{"formula": "a 6-atom Pd cluster on bare wurtzite ZnO(10-10)", "case": "lowest heaped or upright form", "xc": "r²SCAN+rVV10", "closest Pd···Pd contact within the cluster [Å]": 2.53, "shortest interatomic distance to O in the surface [Å]": 2.09, "Bader charge transfer from the cluster to the support (positive when the cluster loses electrons) [e]": 0.20, "m_s of the cluster (Hirshfeld, net) [μB]": 0.0, "cluster adhesion energy referenced to the unrelaxed gas-phase cluster in its supported shape (positive means bound) [eV]": 7.21}
{"formula": "gaseous TiCl3(dmp)", "case": "name: trichloro(3-dimethylaminopropyl)titanium", "xc": "ωB97X-D3(BJ)", "shortest distance from the central titanium atom to a ligand chlorine atom [Å]": 2.208, "longest center-to-ligand Ti–Cl distance [Å]": 2.236, "Ti–C distance (center to ligand) [Å]": 2.081, "d(Ti–N) [Å]": 2.288, "smallest C–Ti–Cl valence angle [°]": 89, "∠(C–Ti–Cl)_max [°]": 128}
{"formula": "ferroelectric o-phase (Pca21) HfO₂ (111) layer between two grounded Ru (0001) contacts", "case": "6 cation planes thick, hcp Ru strained to fit the film, abrupt single-domain model, polarization counted from cubic fluorite, with 1 O added for each outermost cation at its top interface, polarized toward the top interface", "xc": "RPBE on r²SCAN+rVV10 geometries", "remark": "not checked against measurements; includes any change in the interface's reconstruction", "relative formation energy ΔE_f (stoichiometric interface as zero, O₂ reservoir at 0 K, uncorrected) [eV per O added]": -2.16}
{"formula": "monoclinic HfO₂", "case": "defect pair of the N interstitial and a Zr substitutional on Hf, charge -1, on the O site with 3 Hf at 2.04 to 2.14 Å, atom: Zr with 7 O at 2.05 to 2.34 Å and 1 N at 2.22 Å, part of the defect", "xc": "r²SCAN ΔSCF", "remark": "such values missed their lab check, which had only other elements", "Zr 3d core-level binding energy shift relative to substitutional Zr on the Hf site in charge state 0 [eV]": -0.57, "initial-state Zr 3d binding-energy shift with respect to the Zr_Hf defect with charge 0 [eV]": -0.39, "final-state component of the Zr 3d CLS (vs. Zr_Hf with q = 0) [eV]": -0.18}
{"formula": "first transition state (TS1) for breaking the Si-N bond of the Si3N4 model cluster Si(OH)F₂-NHSiH₃ with H₂PO₄⁻(aq)", "case": "3 further explicit waters, etchant at 1 mol/L, associative path; at this point: Si-O forms", "xc": "ωB97M-V/SMD//B3LYP-D4", "Si-N WBO (bond to leaving group)": 0.80, "central Si atomic charge (IAO) [e]": 1.95, "charge of the departing N atom in the intrinsic atomic orbital basis [e]": -1.20, "WBI(Si–O, forming)": 0.20}
{"formula": "ZrSSe(Se-Zr-S)/SnSe₂ in AbC BcA stacking, ZrSSe on top and its atoms listed from the bottom", "case": "sites lettered from the bottom, anions in capitals, strained to a common lattice", "xc": "LDA", "remark": "not checked against measurements", "valence-band maximum (VBM) vs. vacuum above the slab [eV]": -5.796, "conduction band edge with respect to the vacuum level above the slab [eV]": -5.398}
{"formula": "4H-SiC", "case": "defect pair of the F interstitial and a Sc substitutional on Si, 4H polytype, charge -2, Cs symmetry", "xc": "HSE06 at r²SCAN's lattice", "mean separation of the defect's fluorine atom from 2 neighbouring silicon atoms [Å]": 1.901}
{"formula": "bixbyite-phase Y₂O₃(111) after hydroxylation, with 3.1 OH/nm² in bridging positions", "case": "surface Y atom (bonded to 6 O, and to O of the adsorbate; 1.2 Å below the adsorbate-free surface's top heavy atom) beside reacted MoO2Cl2 (split into ClMoO2 (on O and Y) and Cl (on Y)), coverage 0.52 per nm²", "xc": "r²SCAN on r²SCAN+rVV10 geometries", "remark": "other products may be lower", "Bader atomic charge q(Y) in the electronic ground state [e]": 2.22, "Bader charge on Y in the core-hole state, including the charge of the hole [e]": 2.54}
{"formula": "TaAl₃", "sg": "I4/mmm", "case": "D022 structure, in shear on (001) along [010], other stresses relaxed", "xc": "r²SCAN", "remark": "past the first instability in r2SCAN", "strain energy at 24.5% shear strain [meV per atom]": 270.9, "strain energy at 28% shear strain [meV per atom]": 332.8, "strain energy at 30% shear strain [meV per atom]": 368.7, "strain energy at 31.5% shear strain [meV per atom]": 394.1, "strain energy at 33.2% shear strain [meV per atom]": 422.1}
{"formula": "amorphous oxide with a metal composition of In:Ga:Zn = 10:1:1", "case": "In atom (bonded to 5 O and 1 H; to 6 O without the defect; 2.16 Å from the defect) at an O vacancy holding one H (charge +1; as H on metal; the missing O was bonded to 2 In and 1 Ga; nearest metals In at 1.8 Å, In at 2.2 Å, Ga at 2.8 Å, In at 3.2 Å and In at 3.6 Å)", "xc": "HSE06 on r²SCAN geometries", "remark": "such values missed their lab check, which had only other elements; a learned potential made the glass", "nuclear quadrupole interaction constant C_Q(¹¹⁵In) [MHz]": 243}
{"formula": "C substituting for Si at the coincidence interface of C54 TiSi2(001) with Ta-terminated WC-type TaN(0001)", "case": "one solute atom per 1.38 nm², matched at 7:19 surface cells, rotated by 4.2°, TaN strained by -1.2% and -1.8%, with a the shortest axis and c the longest", "xc": "r²SCAN", "remark": "not checked against measurements; an idealized interface, with no sites tried inside the TaN; the host has moments that may be an artifact; a lower, rearranged form on a fracture surface isn't counted; may depend strongly on the coverage; the conductor would break within itself first", "free-surface segregation energy from its most stable form, off the lattice sites beside an empty Si site, in bulk TiSi2 (negative if bound) (solute on the TaN fracture surface) [eV]": -2.79}
{"formula": "MgO", "case": "defect pair of a Ti substitutional on Mg and a Na substitutional on Mg, charge -1, spin 1, about C2v symmetry, nucleus: Na with 6 O at 2.21 to 2.23 Å, part of the defect, 2.96 Å from the atom with the most spin", "xc": "HSE", "remark": "the isotropic part lacks core polarization", "²³Na Fermi contact term [MHz]": -0.03, "b(²³Na) [A∥ = a + 2b] [MHz]": 0.77}
{"formula": "W diffusion along the Σ5 (001) twist grain boundary in bcc Mo", "xc": "RPBE", "remark": "the same calculation in r2SCAN missed its lab check", "W_Mo–V_Mo pair migration barrier along [310] [eV]": 0.99, "W_Mo–V_Mo pair migration barrier along [1̄30] [eV]": 0.99, "E_m(W_i) along [310], interstitial or interstitialcy [eV]": 1.35, "E_m(W_i) along [1̄30], interstitial or interstitialcy [eV]": 1.35}
{"formula": "hydroxylated α-cristobalite SiO₂(101) (single silanols, 4.9 OH/nm²)", "case": "N atom (in Cl2H2NV; bonded to 2 H and V; donating an H bond to O) of the adsorbed product of the step O-VCl3* + NH3 → O-VCl2(NH2)* + HCl (earlier: VCl4 binds at O-H and loses Cl as HCl), coverage 0.61 per nm²", "xc": "r²SCAN on r²SCAN+rVV10 geometries", "remark": "the product may have lower forms", "Bader atomic charge q(N) in the electronic ground state [e]": -1.23, "Bader charge on N in the core-hole state, including the charge of the hole [e]": -1.20, "ΔN_Bader of the adsorbate (core-hole state minus ground state, overestimates charge transfer)": 0.20}
{"formula": "CaF2(111)", "case": "reaction Ca(HCOO)2* → Ca vacancy + Ca(HCOO)2(g) at a top Ca atom (originally bonded to 7 F), 1.52 nm² cell", "xc": "r²SCAN+rVV10", "remark": "not checked against measurements", "E_des(etch product) [eV]": 5.47}
{"formula": "H at an interstitial site near the interface between HfO₂/SiO₂ and strained Si₀.₇₅Ge₀.₂₅(001) (in-plane lattice parameter of Si)", "case": "1.3 Å into the amorphous SiO2 from interface 1, the upper (001) face of Si0.75Ge0.25 against SiO2, bonded to 1 Si at charge +1, bonded to 1 Si at charge -1", "xc": "TASK", "remark": "one site in one model; shallow levels aren't counted", "stable charge state for E_F from E_V to E_C in Si₀.₇₅Ge₀.₂₅ [e]": -1}